gas-phase reaction MoOF4 + Si(OH)(OSiH3)3 → Mo(OSi(OSiH3)3)(OH)F4, second reactant: a molecular model of a lone silanol; surface modeled: silica; ωB97X-D3(BJ); partial charge on the product's molybdenum atom (Hirshfeld scheme): 1.10 e
gas-phase addition reaction of MoO2Br2 with SiH4 giving MoH(O)(SiH3O)Br2; ωB97X-D3(BJ); partial charge on the product's molybdenum atom (Hirshfeld scheme): 0.78 e; partial charge on the product's silicon atom (Hirshfeld scheme): 0.39 e
vapor-phase SiCl2 insertion into a bond of MoOCl3 producing MoO(SiCl3)Cl2; ωB97X-D3(BJ); partial charge on the product's molybdenum atom (Hirshfeld scheme): 0.63 e; partial charge on the product's silicon atom (Hirshfeld scheme): 0.20 e
the gas-phase oxidative addition Mo(CO)5 + HCl → MoHCl(CO)5; ωB97X-D3(BJ); partial charge on the product's molybdenum atom (Hirshfeld scheme): 0.26 e
gas-phase reaction Mo(cyclo[CH2CHCHCHCHCHCH])(CO)2 + C6H5OH → MoH(cyclo[CH2CHCHCHCHCHCH])(OC6H5)(CO)2, second reactant: a molecular model of a phenolic hydroxyl; surface modeled: an oxidised carbon mask, or a resist; ωB97X-D3(BJ) (remark: a species has a lower, rearranged form); partial charge on the product's molybdenum atom (Hirshfeld scheme): 0.42 e
gas-phase insertion MoH2Cp2 + SiF2 → MoH(SiHF2)Cp2; ωB97X-D3(BJ); partial charge on the product's molybdenum atom (Hirshfeld scheme): 0.32 e; partial charge on the product's silicon atom (Hirshfeld scheme): 0.27 e
gas-phase addition reaction of MoO2Br2 with SiH4 giving MoO(SiH3)(OH)Br2; ωB97X-D3(BJ); partial charge on the product's molybdenum atom (Hirshfeld scheme): 0.70 e
gas-phase oxidative-addition pathway from MoBr4 + SiH4 to MoH(SiH3)Br4; ωB97X-D3(BJ) (remark: a species has a lower, rearranged form); partial charge on the product's molybdenum atom (Hirshfeld scheme): 0.48 e
gas-phase oxidative addition MoCp2 + CH3OH → MoH(CH3O)Cp2; ωB97X-D3(BJ); partial charge on the product's molybdenum atom (Hirshfeld scheme): 0.49 e
gas-phase addition reaction of MoO2Cl2 with H2O giving MoO(OH)2Cl2; ωB97X-D3(BJ); partial charge on the product's molybdenum atom (Hirshfeld scheme): 0.92 e
gas-phase reaction MoOCl4 + cyclo[CH2SiH2CH2SiH2] → MoO(CH2SiH2CH2SiH2Cl)Cl3, second reactant: a molecular model of a carbosilane ring of two Si; surface modeled: a low-k organosilicate; ωB97X-D3(BJ); partial charge on the product's molybdenum atom (Hirshfeld scheme): 0.80 e; partial charge on the reaction-site silicon of the product (Hirshfeld): 0.35 e
gas-phase oxidative addition MoCp(CO)(NO) + CH3OH → MoH(CH3O)Cp(CO)(NO); ωB97X-D3(BJ); partial charge on the product's molybdenum atom (Hirshfeld scheme): 0.51 e
gas-phase oxidative-addition pathway from Mo(C6H6)(CO)2 + SiH4 to MoH(C6H6)(SiH3)(CO)2; ωB97X-D3(BJ) (remark: the bond is only partly broken in the product); partial charge on the product's molybdenum atom (Hirshfeld scheme): 0.21 e
the gas-phase reaction MoO2Br2 + B(OH)(OSiH3)2 → MoO(OB(OSiH3)2)(OH)Br2, second reactant: a molecular model of boron's hydroxyl; surface modeled: silica; ωB97X-D3(BJ); partial charge on the product's molybdenum atom (Hirshfeld scheme): 0.89 e
vapor-phase SiH2 insertion into a bond of MoOCl4 producing MoO(SiH2Cl)Cl3; ωB97X-D3(BJ) (remark: a species has a lower, rearranged form); partial charge on the product's molybdenum atom (Hirshfeld scheme): 0.69 e; partial charge on the product's silicon atom (Hirshfeld scheme): 0.20 e